[r2SCAN meta-GGA] ZrCoAs (F-43m), at 600 K: median phonon mean free path for heat conduction = 18 nm, thermal-conductivity-weighted median phonon group velocity = 3.1 km s⁻¹, median τ of heat-carrying phonons = 5.6 ps
[r2SCAN meta-GGA] CuTaS3 (No. 62), at 300 K: median phonon mean free path for heat conduction = 98 nm, thermal-conductivity-weighted median phonon group velocity = 2.2 km s⁻¹, median τ of heat-carrying phonons = 43 ps
[r2SCAN meta-GGA] Pm2O3 (No. 206), at 300 K: median phonon mean free path for heat conduction = 160 nm, thermal-conductivity-weighted median phonon group velocity = 2.7 km s⁻¹, median τ of heat-carrying phonons = 48 ps
[r2SCAN meta-GGA] trirutile Li2TiF6, at 300 K: median phonon mean free path for heat conduction = 5.1 nm, thermal-conductivity-weighted median phonon group velocity = 2.7 km s⁻¹, median τ of heat-carrying phonons = 1.9 ps
[r²SCAN+U] Ba3CaMo2O9 (No. 5), at 600 K: median phonon mean free path for heat conduction = 7.0 nm, thermal-conductivity-weighted median phonon group velocity = 2.6 km s⁻¹, median τ of heat-carrying phonons = 2.5 ps
[r2SCAN meta-GGA] IrSb2 (No. 14), at 300 K: median phonon mean free path for heat conduction = 96 nm, thermal-conductivity-weighted median phonon group velocity = 2.3 km s⁻¹, median τ of heat-carrying phonons = 39 ps
[r2SCAN meta-GGA] scheelite-type PrAsO4, at 300 K: median phonon mean free path for heat conduction = 40 nm, thermal-conductivity-weighted median phonon group velocity = 3.0 km s⁻¹, median τ of heat-carrying phonons = 11 ps
[r2SCAN meta-GGA] Sc2Se3 (No. 70), at 600 K: median phonon mean free path for heat conduction = 28 nm, thermal-conductivity-weighted median phonon group velocity = 2.5 km s⁻¹, median τ of heat-carrying phonons = 9.4 ps
[r²SCAN+U] LaMnSbO6 (No. 149), at 300 K: median phonon mean free path for heat conduction = 30 nm, thermal-conductivity-weighted median phonon group velocity = 2.9 km s⁻¹, median τ of heat-carrying phonons = 10 ps
[r²SCAN+rVV10] Ba3Sr2CaTe6 (C2/m), at 300 K: median phonon mean free path for heat conduction = 31 nm, thermal-conductivity-weighted median phonon group velocity = 1.6 km s⁻¹, median τ of heat-carrying phonons = 17 ps
[r2SCAN meta-GGA] MnB4 (Pnnm), at 600 K: median phonon mean free path for heat conduction = 37 nm, thermal-conductivity-weighted median phonon group velocity = 6.6 km s⁻¹, median τ of heat-carrying phonons = 5.9 ps
[r²SCAN+rVV10] NbBr4 (C2/m), at 300 K: median phonon mean free path for heat conduction = 13 nm, thermal-conductivity-weighted median phonon group velocity = 1.7 km s⁻¹, median τ of heat-carrying phonons = 7.8 ps
[r²SCAN+rVV10] Ba2OTe (No. 129), at 600 K: median phonon mean free path for heat conduction = 7.2 nm, thermal-conductivity-weighted median phonon group velocity = 1.8 km s⁻¹, median τ of heat-carrying phonons = 4.2 ps
[r2SCAN meta-GGA] Mg4B6O12S (No. 217), at 600 K: median phonon mean free path for heat conduction = 51 nm, thermal-conductivity-weighted median phonon group velocity = 4.7 km s⁻¹, median τ of heat-carrying phonons = 7.8 ps
[r2SCAN meta-GGA] Ta2RuPtSn2 (No. 122), at 300 K: median phonon mean free path for heat conduction = 87 nm, thermal-conductivity-weighted median phonon group velocity = 2.4 km s⁻¹, median τ of heat-carrying phonons = 30 ps
[r2SCAN meta-GGA] Ca6Sn2NH (No. 225), at 300 K: median phonon mean free path for heat conduction = 29 nm, thermal-conductivity-weighted median phonon group velocity = 2.6 km s⁻¹, median τ of heat-carrying phonons = 11 ps
[r²SCAN+U] MnGa2MoO6 (No. 15), at 300 K: median phonon mean free path for heat conduction = 84 nm, thermal-conductivity-weighted median phonon group velocity = 3.2 km s⁻¹, median τ of heat-carrying phonons = 21 ps
[r2SCAN meta-GGA] Mg2TiO4 (P4122), at 300 K: median phonon mean free path for heat conduction = 100 nm, thermal-conductivity-weighted median phonon group velocity = 4.9 km s⁻¹, median τ of heat-carrying phonons = 17 ps
[r²SCAN+U] inverse trirutile Cr2WO6, at 600 K: median phonon mean free path for heat conduction = 59 nm, thermal-conductivity-weighted median phonon group velocity = 3.8 km s⁻¹, median τ of heat-carrying phonons = 12 ps
[r2SCAN meta-GGA] Ga2(HPO3)3 (No. 176), at 600 K: median phonon mean free path for heat conduction = 10 nm, thermal-conductivity-weighted median phonon group velocity = 2.7 km s⁻¹, median τ of heat-carrying phonons = 3.2 ps
[r2SCAN meta-GGA] Cd2Ge2AsP3 (No. 5), at 300 K: median phonon mean free path for heat conduction = 310 nm, thermal-conductivity-weighted median phonon group velocity = 2.6 km s⁻¹, median τ of heat-carrying phonons = 110 ps
[r2SCAN meta-GGA] Gd2SiO5 (No. 15), at 300 K: median phonon mean free path for heat conduction = 31 nm, thermal-conductivity-weighted median phonon group velocity = 2.5 km s⁻¹, median τ of heat-carrying phonons = 11 ps
[r²SCAN+rVV10] Ba2TaAs3 (Cmcm), at 600 K: median phonon mean free path for heat conduction = 8.2 nm, thermal-conductivity-weighted median phonon group velocity = 1.8 km s⁻¹, median τ of heat-carrying phonons = 4.7 ps
[r²SCAN+rVV10] brannerite-type MgV2O6, at 600 K: median phonon mean free path for heat conduction = 4.0 nm, thermal-conductivity-weighted median phonon group velocity = 3.4 km s⁻¹, median τ of heat-carrying phonons = 1.1 ps